monoclinic RbKLa₂S₄ in #12 was studied in PET-OMat-S+D3(BJ) (machine-learned potential) (remark: without LO-TO splitting), where its highest optical phonon frequency at Γ equals 253 cm^-1. rhombohedral CaRu₂HfO₆ in #155 was studied in revTPSS (remark: doubtful: it includes the strain energy of another functional's geometry), where its formation energy per atom equals -1.85 eV atom⁻¹.